| Formula | Functional | Remark | Result |
|---|---|---|---|
| Si29.1Al5.1O65.8 glass | r²SCAN+rVV10 | a learned potential made the glass | harmonic heat capacity (500 K) 0.975 J/(g K); harmonic heat capacity (600 K) 1.04 J/(g K) |
| amorphous Co60B28Ni12 | r2SCAN | a learned potential made the glass | harmonic heat capacity (100 K) 0.222 J/(g K); harmonic heat capacity (150 K) 0.323 J/(g K); harmonic heat capacity (200 K) 0.388 J/(g K); harmonic heat capacity (250 K) 0.430 J/(g K); harmonic heat capacity (300 K) 0.459 J/(g K); harmonic heat capacity (400 K) 0.493 J/(g K) |
| GeTeS glass (atomic ratio Ge:Te:S = 20:52:28) | r²SCAN+rVV10 | a learned potential made the glass | harmonic heat capacity (100 K) 0.192 J/(g K); harmonic heat capacity (150 K) 0.225 J/(g K); harmonic heat capacity (200 K) 0.243 J/(g K); harmonic heat capacity (250 K) 0.254 J/(g K); harmonic heat capacity (300 K) 0.260 J/(g K); harmonic heat capacity (400 K) 0.267 J/(g K) |
| GeSbTe glass (atomic ratio Ge:Sb:Te = 7:35:58) | r²SCAN+rVV10 | a learned potential made the glass | harmonic heat capacity (500 K) 0.203 J/(g K); harmonic heat capacity (600 K) 0.204 J/(g K) |
| Al–Si–O–N glass (38 at.% Al, 4.2 at.% Si, 42.1 at.% O and 15.6 at.% N) | r²SCAN+rVV10 | a learned potential made the glass | harmonic heat capacity (500 K) 1.01 J/(g K); harmonic heat capacity (600 K) 1.06 J/(g K) |
| CoFeHf glass (atomic ratio Co:Fe:Hf = 74:15:11) | r2SCAN | a learned potential made the glass | harmonic heat capacity (500 K) 0.339 J/(g K); harmonic heat capacity (600 K) 0.342 J/(g K) |
| amorphous Si46N28B15C11 at 2.865 g/cm³ | r²SCAN+rVV10 | a learned potential made the glass | harmonic heat capacity (500 K) 0.999 J/(g K); harmonic heat capacity (600 K) 1.07 J/(g K) |
| amorphous As35Sb12Te53 | r²SCAN+rVV10 | a learned potential made the glass | harmonic heat capacity (100 K) 0.182 J/(g K); harmonic heat capacity (150 K) 0.205 J/(g K); harmonic heat capacity (200 K) 0.215 J/(g K); harmonic heat capacity (250 K) 0.220 J/(g K); harmonic heat capacity (300 K) 0.223 J/(g K); harmonic heat capacity (400 K) 0.226 J/(g K) |
| In26.4Ga13.6O60 glass | r²SCAN+rVV10 | a learned potential made the glass | harmonic heat capacity (100 K) 0.175 J/(g K); harmonic heat capacity (150 K) 0.255 J/(g K); harmonic heat capacity (200 K) 0.316 J/(g K); harmonic heat capacity (250 K) 0.360 J/(g K); harmonic heat capacity (300 K) 0.393 J/(g K); harmonic heat capacity (400 K) 0.434 J/(g K) |
| FeBP glass (atomic ratio Fe:B:P = 70:24:6) | r2SCAN | a learned potential made the glass | harmonic heat capacity (100 K) 0.227 J/(g K); harmonic heat capacity (150 K) 0.335 J/(g K); harmonic heat capacity (200 K) 0.404 J/(g K); harmonic heat capacity (250 K) 0.449 J/(g K); harmonic heat capacity (300 K) 0.479 J/(g K); harmonic heat capacity (400 K) 0.515 J/(g K) |
| Sn–Si–Ga–O glass (18.3 at.% Sn, 9.3 at.% Si, 6.9 at.% Ga and 65.5 at.% O) | r²SCAN+rVV10 | a learned potential made the glass | harmonic heat capacity (500 K) 0.540 J/(g K); harmonic heat capacity (600 K) 0.564 J/(g K) |
| GeAsSe glass (atomic ratio Ge:As:Se = 40:26:34) | r²SCAN+rVV10 | a learned potential made the glass | harmonic heat capacity (500 K) 0.324 J/(g K); harmonic heat capacity (600 K) 0.326 J/(g K) |
| amorphous Ti75Ta25 oxide | r²SCAN+rVV10 | a learned potential made the glass | harmonic heat capacity (500 K) 0.593 J/(g K); harmonic heat capacity (600 K) 0.616 J/(g K) |
| amorphous N55Si45 at 2.805 g/cm³ | r²SCAN+rVV10 | a learned potential made the glass | harmonic heat capacity (500 K) 0.968 J/(g K); harmonic heat capacity (600 K) 1.03 J/(g K) |
| Al37.1Mg3.7O59.3 glass | r²SCAN+rVV10 | a learned potential made the glass | harmonic heat capacity (500 K) 1.02 J/(g K); harmonic heat capacity (600 K) 1.08 J/(g K) |
| Zr26.9Ba6Ti2.5O64.7 glass | r²SCAN+rVV10 | a learned potential made the glass | harmonic heat capacity (500 K) 0.508 J/(g K); harmonic heat capacity (600 K) 0.524 J/(g K) |